formula; space group; method; density [g cm⁻³]; ⟨dNN⟩ [Å]; lattice constant a [Å]; lattice parameter c [Å]; average S-site bond length (4 nearest neighbors) [Å]
MgCd4ZnS6; P3m1; r2SCAN; 4.227; 2.468; 4.071; 20.02; 2.498